Task: estimate the r²SCAN result for CaIrO3-type sodium zinc fluoride.
Answer: mean Bader basin volume (Na) 7.8 Å³, mean Bader basin volume (Zn) 8.5 Å³ and mean Bader basin volume (F) 13.3 Å³

Task: estimate the r2SCAN shifted to the HSE06 gap result for AgInO5S (C2/c).
Answer: refractive index at long wavelengths 1.78, electronic permittivity 3.17, refractive index at 589 nm 1.80, birefringence at long wavelengths 0.059, birefringence at 589 nm 0.064 and Abbe number 44

Task: estimate the r²SCAN result for sodium thioarsenate (P-42_1c).
Answer: calculated least direct gap 1.96 eV

Task: estimate the r2SCAN shifted to the HSE06 gap result for KVTeO5 (P21/c).
Answer: refractive index at long wavelengths 1.97, electronic permittivity 3.87, refractive index at 589 nm 2.02, birefringence at long wavelengths 0.111, birefringence at 589 nm 0.116 and Abbe number 25

Q: What does r2SCAN+U give for Na3FeSiO7B (P2_1/m)?
A: The electron mass (along a) is 10 m_e.

Task: estimate the r²SCAN result for Y3AuGe3 (C2/m).
Answer: wavelength (dip in reflectance) 720 nm and reflectance (dip in reflectance) 43 %

Q: What does r²SCAN give for Tl3Rb2CsF6 (C2/m)?
A: The energy above hull is 34 meV/atom, the cohesive energy is 3.48 eV/atom, the density is 6.24 g/cm³ and the formation energy with spin-orbit coupling is -2.296 eV/atom.

Q: What does r²SCAN give for Sc4PtCu2Al (R-3m)?
A: The colour CIELAB (L*) is 74, the colour CIELAB (a*) is 1, the colour CIELAB (b*) is 5 and the colour CIELAB (C*) is 5.

Task: estimate the r2SCAN+rVV10 shifted to the HSE06 gap result for FrH2I (Pmmn).
Answer: refractive index at long wavelengths 1.72, electronic permittivity 2.97, refractive index at 589 nm 1.76, birefringence at long wavelengths 0.044, birefringence at 589 nm 0.048 and Abbe number 28

Task: estimate the r²SCAN result for the 99Ru Mössbauer spectrum of RuMn2Nb3 (P4/mmm).
Answer: isomer shift against Ru metal (Ru) 0.06 mm/s, quadrupole coupling (Ru) 0.07 mm/s, field gradient Vzz (Ru) 0.84 ×10²¹ V/m² and field gradient's asymmetry (Ru) 0.00

Q: What does r2SCAN+U give for Nb2MoO6 (P2/c)?
A: The hole mass (at 14° from the normal to the ab plane) is 1.3 m_e and the hole mass (at 14° from a) is 3.7 m_e.

Task: estimate the r²SCAN result for Hf4CuN3 (R-3m).
Answer: calculated band gap with spin-orbit coupling 0.00 eV

Task: estimate the HSE06 result for PuPmO4 (R-3m) (remark: 4f levels left out).
Answer: calculated band gap 2.57 eV

Task: estimate the r²SCAN result for Co3Mg2 (C2/m).
Answer: resistivity times mean free path along worst axis 18.1 ×10⁻¹⁶ Ω m² and spin polarisation of current 74 %

Task: estimate the HSE06 result for C6H6CdCl2N4 (P2_1/c).
Answer: calculated band gap 4.22 eV

Q: What does r²SCAN give for Cr2FeSe4 (C2/m)?
A: The hole mass (at 5° from the normal to the ab plane) is 1.2 m_e, the hole mass (along b) is 1.4 m_e and the hole mass (at 5° from a) is 2.0 m_e.